Crystal; Case; Functional; Remark; Result
AlOF (amorphous); reaction AlH2* + F* → Al vacancy + AlH2F(g) at a top Al atom (originally bonded to 4 F and 2 O), surface: rebuilt, cell area: 1.39 nm²; RPBE//r²SCAN+rVV10; "not checked against measurements; a state may be metastable; one site of one small amorphous model"; E_des of the etch product 2.61 eV
amorphous In-Zn oxide (In:Zn = 1:1); "O atom (of a hydroxyl; neighbours Zn at 1.99 Å (which has 4 O), In at 2.19 Å (4 O), In at 2.35 Å (6 O); H at 1.010 Å; 1.01 Å from the defect) at an O vacancy holding two H (charge +2; as one H on metal and a hydroxyl; the missing O was bonded to 2 In and 1 Zn; nearest metals Zn at 1.9 Å, In at 2.0 Å, In at 2.3 Å, In at 3.2 Å and In at 3.4 Å)"; LAK ΔSCF on r²SCAN geometries; "a learned potential made the glass; without the cell's charged background, about 0.2 eV higher per unit of positive charge"; ΔE_B(O 1s) with respect to the pristine-film O average 1.55 eV
CH₄ on 2×1-reconstructed Si₀.₅Ge₀.₅(100) with both atoms of each dimer capped by one H; molecularly adsorbed at 0.82 per nm²; r²SCAN+rVV10; "not checked against measurements; one random arrangement of the alloy"; adsorption energy E_ads (negative = exothermic) -0.13 eV
unimolecular decomposition of GeFI₃(g) to GeI₃(g) and F(g); -; PBE0-D3(BJ)//ωB97X-D3(BJ); not checked against measurements; BDE at 0 K 4.59 eV
monoclinic arsenic(III) selenide; F_Se defect, 4e site, 2-fold As coordination, ⟨d⟩ = 2.41 Å; r²SCAN+rVV10; -; "no. of unpaired electrons for defect charge +1 0.0; no. of unpaired electrons for defect charge 0 1; no. of unpaired electrons for defect charge -1 0.0; μ_F in the PAW sphere at defect charge state q = 0 0.01 Bohr magnetons"
an intermediate of the gas-phase ligand exchange RhCp(CO)2 + Al(CH3)3 → Rh(CH3)(CO)2 + Al(CH3)2Cp; singlet, with both the old and the new bonds, off the path; PBE0-D3(BJ)//ωB97X-D3(BJ); not checked against measurements; enthalpy change from the free reactants at 298 K 12.1 kJ/mol
Si(100)(2×1) with two F atoms per dimer (one on each Si); "etch step (*Si)2(*SiF)SiF + HF(g) → (*Si)(*SiF)SiF2 + *SiH (HF breaking the Si-Si back bond; biaxially strained by -2%), simulation box with 1.14 nm² in-plane area"; r²SCAN+rVV10; -; "zero-point energy correction to the barrier relative to the adsorbed reactant -0.10 eV; ZPE correction to the transition-state energy relative to the separated reactants -0.04 eV; zero-point contribution to the adsorption energy of the reactant 0.06 eV; zero-point vibrational energy (ZPVE) contribution to the reaction energy from isolated reactants to product 0.03 eV"
Si–O bond cleavage by aqueous OH⁻ in the low-k organosilicate cluster model Si(CH₃)₃-OSiH₃; associative attack at 1 molar etchant, with 3 more water molecules included explicitly; ωB97M-V/C-PCM//B3LYP-D4; this method missed its lab check; "ΔG‡(25 °C, largest rise from reactants or any earlier minimum) 69.5 kJ/mol; log10 of the reaction rate per bond in 1/s from the Eyring equation at 25 °C with 1 M etchant 0.6"
amorphous In-Ga-Zn oxide (In:Ga:Zn = 4:1:1); defect-free, quenched sample 4; HSE06 ΔSCF on r²SCAN geometries; "such values missed their lab check; a learned potential made the glass"; "change in mean BE(O 1s) − mean BE(In 3d) vs. crystalline In₂O₃ -0.04 eV; Δ[E_B(O 1s) − E_B(Ga 2p)] (mean binding energies, relative to crystalline β-Ga₂O₃) -0.50 eV; change in mean BE(O 1s) − mean BE(Zn 2p) vs. crystalline ZnO -0.49 eV"
a-InGaZnO₄ (cooling rate 3 K/ps); "In atom (bonded to 5 O; to 6 O without the defect; 2.35 Å from the defect) at an O vacancy (charge +2; the missing O was bonded to 3 In; nearest metals In at 2.2 Å, In at 2.3 Å, In at 2.4 Å, Zn at 2.8 Å and Ga at 3.4 Å)"; r2SCAN meta-GGA; "such values missed their lab check, which had only other elements; a learned potential made the glass; includes a lasting rearrangement of the glass"; "indium-115 quadrupolar coupling C_Q -158 MHz; electric field gradient asymmetry parameter 0.57"
an O vacancy near the interface of monoclinic HfO2(001) on amorphous SiO2; 0.6 Å into the amorphous SiO2 from interface 1, at a site bonded to 1 Hf + 1 Si; HISS; "one site in one model; the same calculation in HSE06 missed its lab check"; "height of the +2/0 charge-state transition level above the valence band maximum of monoclinic HfO₂ 4.78 eV; height of the 0/-1 charge-state transition level above the valence band maximum of monoclinic HfO₂ 6.17 eV"
aqueous [Pb(HPO₄)(H₂O)₃] complex; "distorted pyramidal, with the ion at the apex, singlet, ligand bound by 1 phosphoryl O, protonated at phosphoryl O; ligand, in any protonation state: phosphate"; ωB97M-V/SMD//B3LYP-D4 with no outer waters; -; "HOMO level -9.846 eV; LUMO energy (may be a diffuse state) 0.675 eV; gas-to-solution transfer energy (continuum solvent model) -233.5 kJ/mol; molecular dipole moment 16.69 D"
loss of one O atom from adsorbed OOH to the Ru(0001) surface, leaving OH* and O*; -; rev-vdW-DF2; "this method missed its lab check; a bond is so stretched that an adsorbate may be little more than its pieces; the path may not begin at the reactant's pose; no saddle was found on the path"; activation energy along the proposed path, from the adsorbed reactant 0.00 eV
parallel bilayer of SnS2 on ZrS2 midway between AbC AbC and AbC BcA stacking; registry given bottom first, anions in caps, strained to a shared lattice constant a; rev-vdW-DF2; not checked against measurements; potential step ΔV (upper minus lower vacuum) -13.3 mV
Hf₀.₅Zr₀.₅O₂ (polar orthorhombic Pca2₁) doped with Gd on 12.5% of the cation sublattice and charge-balanced by vacancies on 3.12% of O sites; unstressed, disorder represented by a single Hf₁₄Zr₁₄Gd₄O₆₂ quasirandom cell; r²SCAN+rVV10; not checked against measurements; orientationally averaged ε_∞ 4.76
free pair of neutral neon and scandium atoms; lowest-energy state found, classical scattering from the repulsive branch, as a function of c.m. collision energy; scalar-relativistic ωB97M-V; not checked against measurements; "σ_MT(E = 100 eV) 2.59 Å²; σ_MT(E = 300 eV) 1.38 Å²; σ_MT(E = 1000 eV) 0.655 Å²; σ_MT(E = 3000 eV) 0.271 Å²"